r²SCAN-D4/SMD//B3LYP-D4 run on cleavage of the Si-C bond in SiF3-CH2NH2 by aqueous HF2⁻, a cluster model for as-deposited and plasma-treated low-k dielectrics, explicit solvation by 3 further H2O, 1 mol dm⁻³ etchant, by an associative mechanism (remark: this method missed its lab check) finished: free energy of activation ΔG_act (25 °C, max. rise from reactants or any prior minimum) = 108.6 kJ mol⁻¹, log10 of the Eyring rate constant per bond (s⁻¹) at 25 °C and 1 M etchant = -6.2